crystal  space group  case  method  remark  isotropic ¹³C hyperfine coupling a [MHz]  axial ¹³C hyperfine coupling b (A∥ = a + 2b) [MHz]  net spin on the atom (in its Voronoi cell) [electrons]
C  Fd-3m  Al on C's site next to O on C's site, charge -2, spin 1/2, about C1 symmetry, nucleus: C with 3 C at 1.48 to 1.49 Å, with the most spin  DD-PBE0 on HSE06 geometries  -  162  68.9  0.578
4H-silicon carbide  -  beryllium-on-silicon substitution paired with a gallium-on-silicon substitution, 4H polytype, charge 0, spin 1/2, on the hexagonal site of Si and the hexagonal site of Si, about C1 symmetry, nucleus: C with 3 Si at 1.85 to 1.87 Å and 1 Be at 1.89 Å, with the most spin  PBEsol on HSE06 geometries  not fully relaxed; probably depends on the cell's size  8.23  9.81  0.098